Simulation summary

| Crystal | Symmetry | Case | Theory | Remark | Volume [Å³/atom] |
|---|---|---|---|---|---|
| NiPt | R-3m | magnetic moments reversed on every other (11-20) plane | DFT-PBE | - | 13.5 |
| HfSSe | P3m1 | +0.75% uniaxial strain along [1-100] | rev-vdW-DF2 | - | 23.3 |
| Al2MoNbNi4 | P4/mmm | - | PET-OMat-S (machine-learned potential) | - | 13.2 |
| Co5Mg3O8 | P3m1 | - | rigid-ion Morse (force field) | not the ground state | 12.0 |
| BiCl6K3 | Fm-3m | - | DFT (LDA) | - | 32.9 |
| Au3Co3Sn2 | Amm2 | uniaxially strained by -1% along [100] | DFT-PBEsol | - | 16.2 |
| Pt2S7SeSn2 | P3m1 | - | PET-OMAD-S+D3(BJ) (machine-learned potential) | doubtful: it relaxed to a cell whose proportions differ from the given one's by over 8% | 18.5 |
| CuNiRh2 | Cm | uniaxially strained by +0.75% along [100] | PET-OMat-S (machine-learned potential) | - | 12.9 |